r²SCAN with spin-orbit coupling predicts that tetragonal copper zinc titanium sulfide Cu2ZnTiS4 (I-4) (temperature: 300, doping: 20) has an inertial (conductivity) effective mass at 300 K with 10²⁰ electrons/cm³ of 1.07 m₀, a power factor S²σ at optimal electron doping at 300 K for a relaxation time of 10 fs of 4.2 μW/(cm K²), a (S²σ)_max for electron doping along the highest-PF axis (CRTA, τ = 10 fs, T = 300 K) of 6.5 μW/(cm K²), a conductivity effective mass at a hole concentration of 10²⁰ cm⁻³ and 300 K of 1.93 m₀, a (S²σ)_max for hole doping (CRTA, τ = 10 fs, T = 300 K) of 22.1 μW/(cm K²) and a maximum p-type power factor along the best axis at 300 K (τ = 10 fs) of 23.2 μW/(cm K²).

r2SCAN predicts that K3Cu3Sb2 (R-3m) (temperature: 300, doping: 20) has an inertial (conductivity) effective mass at 300 K with 10²⁰ electrons/cm³ of 0.44 m₀, an n-type Fermi surface complexity factor Nv*K* at 10²⁰ cm⁻³ and 300 K of 4.9, a (S²σ)_max for electron doping along the highest-PF axis (CRTA, τ = 10 fs, T = 300 K) of 18.5 μW/(cm K²), a conductivity effective mass at a hole concentration of 10²⁰ cm⁻³ and 300 K of 1.12 m₀, a complexity factor Nv*K* at a hole doping level of 10²⁰ cm⁻³ and T = 300 K of 7.3 and a maximum p-type power factor along the best axis at 300 K (τ = 10 fs) of 46.6 μW/(cm K²).

r²SCAN with spin-orbit coupling gives cubic Sr3AsCl3 (Pm-3m) (temperature: 300, doping: 20) an inertial (conductivity) effective mass at 300 K with 10²⁰ electrons/cm³ of 0.52 m₀, a power factor S²σ at optimal electron doping at 300 K for a relaxation time of 10 fs of 11.5 μW/(cm K²), a (S²σ)_max for electron doping along the highest-PF axis (CRTA, τ = 10 fs, T = 300 K) of 11.5 μW/(cm K²), a conductivity effective mass at a hole concentration of 10²⁰ cm⁻³ and 300 K of 0.60 m₀, a (S²σ)_max for hole doping (CRTA, τ = 10 fs, T = 300 K) of 5.5 μW/(cm K²) and a maximum p-type power factor along the best axis at 300 K (τ = 10 fs) of 5.5 μW/(cm K²).

r²SCAN with spin-orbit coupling predicts that KAsSeS (Cm) (temperature: 300, doping: 20) has an inertial (conductivity) effective mass at 300 K with 10²⁰ electrons/cm³ of 0.35 m₀, a power factor S²σ at optimal electron doping at 300 K for a relaxation time of 10 fs of 4.3 μW/(cm K²), a (S²σ)_max for electron doping along the highest-PF axis (CRTA, τ = 10 fs, T = 300 K) of 7.5 μW/(cm K²), a conductivity effective mass at a hole concentration of 10²⁰ cm⁻³ and 300 K of 0.55 m₀, a (S²σ)_max for hole doping (CRTA, τ = 10 fs, T = 300 K) of 5.9 μW/(cm K²) and a maximum p-type power factor along the best axis at 300 K (τ = 10 fs) of 11.1 μW/(cm K²).

r²SCAN with spin-orbit coupling gives tetragonal sodium copper tin selenide NaCuSnSe2 (P4/nmm) (temperature: 300, doping: 20) an inertial (conductivity) effective mass at 300 K with 10²⁰ electrons/cm³ of 0.18 m₀, a power factor S²σ at optimal electron doping at 300 K for a relaxation time of 10 fs of 14.5 μW/(cm K²), a (S²σ)_max for electron doping along the highest-PF axis (CRTA, τ = 10 fs, T = 300 K) of 21.0 μW/(cm K²), a conductivity effective mass at a hole concentration of 10²⁰ cm⁻³ and 300 K of 0.56 m₀, a (S²σ)_max for hole doping (CRTA, τ = 10 fs, T = 300 K) of 26.1 μW/(cm K²) and a maximum p-type power factor along the best axis at 300 K (τ = 10 fs) of 38.9 μW/(cm K²).

r²SCAN with spin-orbit coupling gives cubic Li-Ta-Ir compound LiTaIr2 (Fm-3m) (temperature: 300, doping: 20) an inertial (conductivity) effective mass at 300 K with 10²⁰ electrons/cm³ of 0.21 m₀ and a conductivity effective mass at a hole concentration of 10²⁰ cm⁻³ and 300 K of 0.20 m₀.